Calculated properties

Compound; Symmetry; System; Method; Remark; Distance from the Ti atom to its nearest neighbour, S (charge +4) [Å]; Distance from the Ti atom to its nearest neighbour, S (charge +3) [Å]; Distance from the Ti atom to its nearest neighbour, S (charge +2) [Å]; Distance from the Ti atom to its nearest neighbour, S (charge +1) [Å]
1T-HfS2; P-3m1; interstitial Ti; DD-RSH-CAM; this charge state isn't settled; 2.31; 2.49; 2.55; 2.53